Calculated properties

At the RPBE//rev-vdW-DF2 level, CH3CH2OH adsorbed on Rh(111) precovered with 2.5 Me-amd per nm² (1.57 nm² cell, Me-amd: N,N'-dimethylacetamidinate) (remark: the same calculation in rev-vdW-DF2 missed its lab check on clean surfaces) shows an adsorbate binding energy (negative = attractive) of 0.32 eV. According to HSE06-D3//r2SCAN+rVV10, MeOH adsorbed on α-cristobalite SiO2(101) with 4.9 Si-H per nm² (coverage 0.61 per nm², intact) (remark: not checked against measurements) has an electronic adsorption energy ΔE$_{ads}$, exothermic negative of -0.30 eV. According to HSE06-D3//r2SCAN+rVV10, RuCp2 adsorbed on GaN(0001), with H on three in four of the top Ga atoms (coverage 0.95 per nm², intact) (remark: not checked against measurements; the slab has an unscreened polarization field; a bond of the surface opens) has an electronic adsorption energy ΔE$_{ads}$, exothermic negative of -0.99 eV. At the r2SCAN+rVV10 level, ZrCl4 adsorbed on fluorinated bixbyite In2O3(111), with 10.1 F per nm² (coverage 0.56 per nm², intact) (remark: not checked against measurements; one of several forms of this termination; a bond of the surface opens) shows an electronic adsorption energy ΔE$_{ads}$, exothermic negative of -2.52 eV.